With PBE, we obtain for VW₂Si₆ in Fmmm a volume of 13.5 Å³ per atom.
Calculations on Cd₄SSe₃ in Cm with PBEsol yield a volume of 27.2 Å³ per atom.
Calculations on TaNbC₂ in R3̄m with SevenNet-l3i5 (machine-learned potential) yield a volume of 11.3 Å³ per atom.
Calculations on L10 NiCu with PBEsol yield a volume of 10.7 Å³ per atom.